Computed values

With r²SCAN, we obtain for tetragonal intermetallic Ca2Zn (I4/mmm) a V/N of 30.2 Å³ per atom.
With r2SCAN+rVV10, we obtain for hexagonal Rh3B2Bi (P-6m2) a computed energy band gap of 0.00 eV.